HSE06 ΔSCF on r²SCAN+rVV10 geometries predicts that a surface O atom (bonded to Hf, and to Zr of the adsorbate; level with the adsorbate-free surface's top heavy atom) beside the adsorbed product of the step O-H* + ZrCp(NMe2)3 → O-Zr(C5H5)(NMe2)2* + HNMe2 on am-HfO2 with a surface OH concentration of 6.7 per nm² (coverage 0.84 per nm²) (remark: its lab check passed, but had no case like this; one small patch, and a learned potential made the glass; the product may have lower forms) has an E_B(O 1s) (adsorbate-free surface E_vac = 0, calibrated to one experimental line) of 534.28 eV and an E_B(O 1s) − E_B(substrate O 1s) of -0.07 eV.